First-principles data

| formula | symmetry | system | functional | result |
|---|---|---|---|---|
| CaRb2Se2O8 | R-3m, rhombohedral | biaxially strained by -2.25% in the (0001) plane, cell otherwise fixed | DFT-HSE06 | theoretical direct band gap 6.123 eV; strain energy 6.120 meV atom⁻¹; mean in-plane stress σ∥ (positive = tensile) -2.548 GPa |
| NiRuTi2P2 | I-42d, tetragonal | - | DFT-HSE06 | theoretical direct band gap 1.191 eV |
| ordered GaAs0.4Sb0.6 | I-4m2, tetragonal | uniaxial strain ε = +1.6% along [110] | evGW0@r2SCAN | theoretical direct band gap 0.874 eV |
| Na2SiMoN4 | I-4, tetragonal | (001)-plane biaxial strain: +4.5% | DFT-HSE06 | theoretical direct band gap 3.581 eV; strain energy 18.58 meV atom⁻¹; mean in-plane stress σ∥ (positive = tensile) 4.697 GPa |